DFT results

According to SCAN, the (11-20) surface of NaBeP (space group P-6m2) (20.1 Å film) has an ionization potential of 4.15 eV.
At the r2SCAN level, a neutral N interstitial in Ca5Y3S8 (space group R-3m) (32-atom cell) shows a maximum host-atom displacement of 0.423 angstrom.
At the SCAN+rVV10 level, a neutral Li interstitial in MgHgZn4S6 (space group P3m1) (36-atom cell, from the pure elements) (remark: doubtful: it includes the strain energy of another functional's geometry) shows an E$_{form}$ of 0.01 eV.
At the PBEsol+D3(BJ) level, a B-for-Zn substitution (site 1 of 4) in Cd$_2$Zn$_4$SeTe$_5$ (space group P1, triclinic) (substitution level 1/8) (remark: doubtful: it includes the strain energy of another functional's geometry) shows a substitution energy E$_{sub}$ of 2.94 eV.
According to HSE06, a neutral As vacancy defect (site 8 of 8) in In$_3$GaAl$_4$As$_8$ (space group Pm, monoclinic) (32-atom simulation cell) has a theoretical gap between the highest occupied and lowest unoccupied levels of 0.000 eV.
According to LDA, a (100)-oriented film of Mo$_2$CoB$_2$ (about 11 Å thick, with rhodium in place of the outermost cobalt) has a work function φ of 4.82 eV.
According to r2SCAN, a neutral Br-on-Sb antisite in Ca3SbBr3 (space group Pm-3m) (28-atom cell, from the pure elements) has an E$_{form}$ of 1.31 eV.
According to PET-OMat-S (machine-learned potential), a HfFeGe(100) slab (space group I4/mmm, tetragonal) (film thickness 7.5 Å) has a surface energy σ of 1.93 J m⁻².
According to r2SCAN, a Zn-for-Au substitution in Pd$_2$AuIn (space group P4/mmm, tetragonal) (substitution level 1/8) has a unit cell dimension a of 4.147 angstrom, a lattice parameter c of 3.837 angstrom, an average of the 12 shortest interatomic distances from the doping site of 2.821 angstrom and a change in cell volume per atom of -0.693 %.
According to PBEsol+D3, a Ga$_2$AlAs$_3$(100) slab (space group C2, monoclinic) (film thickness 12.0 Å) (remark: doubtful: it includes the strain energy of another functional's geometry) has a surface energy σ of 0.98 J m⁻².
According to r2SCAN, a Bi-for-W substitution in ZnWN$_2$ (space group P6$_3$mc, hexagonal) (substitution level 1/8) has a DOS within ~0.4 eV of E$_F$ of 0.148 states/eV per atom.
According to PBEsol, MnRu$_2$Sn (space group Fm-3m, cubic) (remark: not the ground state) has a volume per atom of 14.5 Å³ per atom.
At the PBEsol level, the (100) surface of Ca4FeO5 (space group I4/m) (11.0 Å film) shows a net magnetization of 0.40 μB/atom.
At the HSE06 level, BaSrSnBiO6 (space group F-43m) (remark: doubtful: it includes the strain energy of another functional's geometry) shows a ΔH$_{mix}$ relative to Ba$_2$SnBiO$_6$ (Fm-3m) and Sr$_2$SnBiO$_6$ (Fm-3m) of 2.189 meV atom⁻¹.
At the HSE06 level, Lu substituting for Ba (site 1 of 2) in BaTiO3 (space group C2221) (1 in 6) (remark: doubtful: the k-mesh, or the interpolation on it, may be too coarse) shows a theoretical widest gap in the density of states around E$_F$ of 3.424 eV, a net magnetic moment of the simulation cell (spin only) of 0.500 μ_B and a maximum local spin moment of 0.141 μ_B. In the lab, BaTiO3 (P4mm) shows a band gap of 3.2 eV (undoped).
At the r2SCAN level, an Ag-for-Cr substitution in C11b Cr$_2$Al (substitution level 1/18) shows a substitution energy E$_{sub}$ of 1.37 eV.
According to HSE06, a (110)-oriented film of TiRu$_2$Ni$_3$Al$_4$ (about 8 Å thick, with platinum in place of the outermost aluminum) has a work function φ of 5.00 eV.
At the BLYP level, La$_2$Ni$_4$AgP$_3$ (space group P-4m2, tetragonal) shows a DOS within ~0.4 eV of E$_F$ of 0.574 states/eV per atom.
At the vdW-DF3-opt2 level, Pt3Ag4 (space group R3) shows a DOS within ~0.4 eV of E$_F$ of 0.663 states/eV per atom.
At the PBEsol level, ZrTi2AgN (space group P4/mmm) shows a DOS within ~0.4 eV of E$_F$ of 0.795 states/eV per atom, a polycrystalline shear modulus in the Voigt-Reuss-Hill approximation of 88.33 GPa, an isotropic Young's modulus in the Voigt–Reuss–Hill (VRH) scheme of 226.3 GPa, an elastic stiffness c11 of 313.9 GPa, an elastic stiffness c12 of 110.9 GPa and an elastic stiffness c13 of 88.27 GPa.
According to HSE06, a Cu-for-Fe substitution in Ba$_3$FeO$_4$ (space group R-3c, rhombohedral) (substitution level 1/4) (remark: doubtful) has a theoretical widest gap in the density of states around E$_F$ of 1.623 eV.
According to r2SCAN+SOC, a neutral P vacancy defect in BaPd$_8$P$_2$ (space group C2/m, monoclinic) (relative to the pure elements, supercell of 33 atoms) (remark: doubtful: it includes the strain energy of another functional's geometry) has an E$_{form}$ of 3.00 eV.
According to HSE06, MgCd$_2$SSe$_2$ (space group Cmc2$_1$, orthorhombic) has a unit cell dimension a of 12.75 angstrom, a unit-cell edge length b of 7.331 angstrom and a lattice parameter c of 6.881 angstrom.
According to PBEsol, Zn$_2$AlIn$_3$Si$_2$N$_8$ (space group C2, monoclinic) (remark: doubtful: it relaxed to a cell whose proportions differ from the given one's by over 8%) has a m$_e$* of 0.20 m_e.